formula  system  theory  remark  result
the reaction SiBrCH3* → SiCH3* + Br* on Si-terminated TaSi2(10-12)  -  optB88-vdW//rev-vdW-DF2  not checked against measurements  ΔE of reaction with adsorbates at infinite separation -0.64 eV
SiOCH model surface of methylated a-SiO₂ (2.8 Si-CH₃/nm², 1.4 OH/nm²)  reaction O-[C3H9Si]* + RuCp2 → O-Ru(C5H5)* + [C3H9Si]C5H5 (RuCp2 = bis(cyclopentadienyl)ruthenium) at a full inhibitor layer of (dimethylamino)trimethylsilane (bound by SiMe3(NMe2) + H* → SiC3H9* + C2H7N; 0.7 per nm²), 1.45 nm² cell  optB88-vdW//r2SCAN+rVV10  not checked against measurements; one patch of a glass that a learned potential made; the slab may have a lower form  reaction energy to the adsorbed products, relative to the separated reactants 2.18 eV; overall energy change of reaction from isolated reactants to isolated products 3.22 eV
Mo(110) with its terrace covered by 0.9 F per nm²  etch step *MoO2F + *F → MoO2F2(g) (the Mo is an adatom, and takes F from the terrace), 1.12 nm² cell  rev-vdW-DF2//r2SCAN+rVV10  not checked against measurements  energy change of reaction through to fully separated products 4.29 eV; ΔE_rxn before desorption of the products 0.54 eV; desorption energy of the gaseous reaction product 3.75 eV; reaction energy to the adsorbed product in its most stable configuration found 0.23 eV; negative of the adsorption energy of the gaseous product in its most stable adsorbed form found 4.06 eV
cyclo[C(CH₂CH₃)(SiI₃)CHCHCHCH]* → cyclo[C(CH₂CH₃)(SiI₂)CHCHCHCH]* + I* on Ni/Si-terminated NiSi(111)  -  RPBE//rev-vdW-DF2  not checked against measurements  ΔE of reaction with adsorbates at infinite separation -1.34 eV
SiCl(CH₃)₃* dissociation to Si(CH₃)₃* + Cl* at the (0001) surface of cobalt  -  RPBE//rev-vdW-DF2  not checked against measurements  ΔE of reaction with adsorbates at infinite separation -0.26 eV
hydroxylated monoclinic ZrO2(-111), with 4.5 bridging OH per nm²  reaction [C4H9S]* + MoO2Cl2 → Cl* + [C4H9S]MoO2Cl at a full inhibitor layer of butanethiol (bound by BuSH + OH* → C4H9S* + H2O; 3.0 per nm²), less one molecule per cell,, 1.33 nm² cell  r2SCAN+rVV10  not checked against measurements  overall energy change of reaction from isolated reactants to isolated products 0.08 eV
the reaction MoO(NH3)(OH)* → MoO2(NH3)* + H* on Mo/N-terminated β-Mo2N(001)  -  r2SCAN+rVV10//rev-vdW-DF2  this method puts whole depositions too far uphill  ΔE of reaction with adsorbates at infinite separation -0.57 eV
CCC(ads) → C2(ads) + C(ads) on mixed-terminated (Al/Sc) Al₃Sc(111)  -  rev-vdW-DF2  not checked against measurements; an adsorbed atom has sunk below the surface; the surface itself rearranges  ΔE of reaction with adsorbates at infinite separation -0.49 eV
adsorbate-free Si(001)-(2×1) strained biaxially by −3.0% in the surface plane  reaction Ga (adatom) + Si (top layer) → Ga (top layer) + Si (adatom) (an adatom's exchange into the top layer), 2.22 nm² cell  rev-vdW-DF2//r2SCAN+rVV10  not checked against measurements; a bare dimer is flat rather than buckled in some state  ΔrE 0.70 eV
surface reaction CH₃C(O)NCH(ads) + O(ads) → CH₃C(O)NC(ads) + OH(ads) on Ru(0001)  -  rev-vdW-DF2  not checked against measurements  ΔE of reaction with adsorbates at infinite separation 0.46 eV
reaction IrCp(CO)* → Ir(Cp)* + CO* on Ir(211)  -  RPBE//rev-vdW-DF2  this method puts whole depositions too far uphill  ΔE of reaction with adsorbates at infinite separation -0.67 eV
decomposition of chemisorbed or physisorbed NH₂ to surface-bound NH and H on Al/Co-terminated CoAl(110)  -  optB88-vdW//rev-vdW-DF2  not checked against measurements  ΔE of reaction with adsorbates at infinite separation -0.57 eV
WOCl₄* + SiI₃* -> WOCl₃* + SiClI₃* on Si-terminated tetragonal WSi₂ (112)  -  RPBE//rev-vdW-DF2  this method puts whole depositions too far uphill; the surface itself rearranges; an adsorbate has partly split  ΔE of reaction with adsorbates at infinite separation 0.37 eV
amorphous Si₃N₄ surface terminated with 4.3 NH₂ and 4.3 NH per nm²  etch step (*N)3Si(NH2) + HCl(g) → (*N)2SiCl(NH2) + *NH (HCl breaking the Si-N back bond), at the Si that starts bonded to N at 1.72, N at 1.75, N at 1.77 and N at 1.77 Å, whose 1.77 Å bond breaks, 1.16 nm² cell  RPBE//r2SCAN+rVV10  not checked against measurements; its edge-sharing tetrahedra may be unusually reactive; one patch of a glass that a learned potential made; one site of one small amorphous model; the surface is metastable, as it has a lower form  energy change on forming the product from the separated reactants 0.29 eV
otherwise clean Si(001)-2×1 with one Sb atom at the nearest like top-layer site not bonded to the site  reaction H* + H* → H2(g) (recombinative desorption) at neighbouring atoms of two dimers in one row (Si-H and Si-H), 2.36 nm² cell  rev-vdW-DF2//r2SCAN+rVV10  not checked against measurements; a bare dimer is flat rather than buckled in some state  net reaction energy to the desorbed, separated products 1.58 eV; energy of reaction to the adsorbed products (desorption not included) 1.99 eV
elementary step SiI₂CH₂CHCH₂* + * → SiICH₂CHCH₂* + I* on NiSi₂(111) with Si termination  -  r2SCAN+rVV10//rev-vdW-DF2  not checked against measurements  ΔE of reaction with adsorbates at infinite separation -0.38 eV